Computed values

a free-standing (-111) film of 6 cation layers cut from monoclinic (P21/c) HfO2 (bare, doped with 1 Zr for Hf per 44 Å² cell, dopants in the outermost cation layer) was studied in PBEsol on r2SCAN+rVV10 geometries (remark: the same calculation in r2SCAN+rVV10 missed its lab check), where its segregation energy from the film's middle (negative if favorable) equals -0.118 eV per Zr.